DFT results

- silver magnesium aluminum selenide AgMg2AlSe4 (I-42m, #121): GGA-PBEsol electron band mass 0.16 mₑ
- CuAl2AsTe2 (I-4m2): DFT-LDA electron band mass 0.22 mₑ
- silver uranium oxide Ag2UO4 (I4/mmm, #139): r2SCAN+D3(BJ) electron band mass 0.49 mₑ
- Pb3Sn2SeTe4 (R-3m): TM (remark: doubtful: the gap is so narrow that the bands may be inverted) electron band mass 0.13 mₑ
- magnesium aluminum oxide Mg2Al2O5 (Ima2, #46): HSE06 hybrid DFT electron band mass 0.38 mₑ
- Sr2AuN (R-3m): r2SCAN meta-GGA (remark: doubtful) electron band mass 0.24 mₑ
- GaAlBAs3 (C2221, #20): DFT-LDA electron band mass 0.30 mₑ
- AcAgOS (P4/nmm, #129): r2SCAN meta-GGA electron band mass 0.28 mₑ
- barium scandium gold oxide Ba2ScAuO6 (Fm-3m, #225): vdW-DF3-opt1 (remark: doubtful) electron band mass 0.52 mₑ
- Hf2TiSeS5 (P1): optB88-vdW (remark: doubtful) electron band mass 0.65 mₑ
- AsSbSeTe2 (C2/m, #12): HSE06+D3(BJ) electron band mass 0.08 mₑ
- ZnGaPO (Pca21, #29): AK13 electron band mass 0.24 mₑ
- hafnium zirconium titanium sulfide HfZrTi2S8 (P3m1, #156): rVV10 (remark: doubtful: the gap is so narrow that the bands may be inverted) electron band mass 0.91 mₑ
- yttrium gallium aluminum nitride YGa2AlN4 (Pmm2, #25): r2SCAN meta-GGA electron band mass 0.23 mₑ
- RaSrBr4 (R-3m): r2SCAN meta-GGA electron band mass 0.32 mₑ
- cesium rubidium gallium sulfide CsRbGa2S4 (C2, #5): GGA-PBEsol electron band mass 0.31 mₑ